Computed values

ligand-elimination step Ru(OH)* + H* → Ru* + H2O* on Ru(10-11) by harmonic transition-state theory on rev-vdW-DF2 (remark: this method missed its lab check on barriers; the saddle is only one stage's, and another may be higher; DFT didn't follow the whole path) -> log10(k_f/s⁻¹) at 200 °C, per site at unit coverages -2.2, log10(k_f/s⁻¹) at 300 °C, per site at unit coverages 0.4, log10(k_f/s⁻¹) at 400 °C, per site at unit coverages 2.2, log10 of the reverse rate coefficient in s⁻¹ per surface site at 300 °C, for unit coverages of the reacting species 10.1
splitting of chemisorbed SiCl2F2 into adsorbed SiCl2F and a fluorine adatom on Si-terminated TaSi2(10-12) by harmonic transition-state theory on RPBE//rev-vdW-DF2 (remark: the saddle is mainly another motion than the bond's breaking; the reactant is unbound in this method, so this means little) -> lg(k_fwd/s⁻¹) at 200 °C 2.7, lg(k_fwd/s⁻¹) at 300 °C 4.3, lg(k_fwd/s⁻¹) at 400 °C 5.4
the reaction Ti(NH)F2* → Ti(HF)NF* on N/Ti-terminated TiN(100) by harmonic transition-state theory on r2SCAN+rVV10//rev-vdW-DF2 (remark: the same calculation in rev-vdW-DF2 missed its lab check on barriers) -> lg(k_fwd/s⁻¹) at 200 °C -18.3, lg(k_fwd/s⁻¹) at 300 °C -12.8, lg(k_fwd/s⁻¹) at 400 °C -8.9, log10 of the reverse rate constant in s⁻¹ at 300 °C 10.2
the reaction NH3* + Br* → NH2* + HBr* on Mo(321) by harmonic transition-state theory on optB88-vdW//rev-vdW-DF2 (remark: the same calculation in rev-vdW-DF2 missed its lab check on barriers; only an estimate, as no saddle converged) -> log10(k_f/s⁻¹) at 200 °C, per site at unit coverages -2.8, log10(k_f/s⁻¹) at 300 °C, per site at unit coverages -0.1, log10(k_f/s⁻¹) at 400 °C, per site at unit coverages 1.8, log10 of the reverse rate coefficient in s⁻¹ per surface site at 300 °C, for unit coverages of the reacting species 11.9